DFT results

formula & theory & result \\
\hline
Σ13(134) boundary in iridium with carbon occupying interstice 3 and with oxygen and nitrogen replacing the host atoms at the loose and tight sites respectively & r2SCAN (on a learned potential's structure, mesh ang: 24) & ΔE$_{seg}$ per defect -0.62 eV; grain boundary energy per unit area 1.10 J/m² \\
Σ5(310) grain boundary in Mo with a vacancy at the tight site in a 2-fold supercell & DFT-r2SCAN & ΔE$_{seg}$ per defect -1.35 eV; grain boundary energy per unit area 2.693 J/m²; grain boundary expansion 0.424 Å \\